Calculated properties

CuAu-ordered GaAlN2 (space group P-4m2); PBE+D3(BJ); polycrystalline transverse sound velocity 4.871 km s⁻¹; θ_D^el 723.6 K
CuPd2AuSn2 (space group P-3m1), at 7.5 GPa; GGA-PBE; average DOS within approximately ±0.2 eV of the Fermi level 0.260 states/eV per atom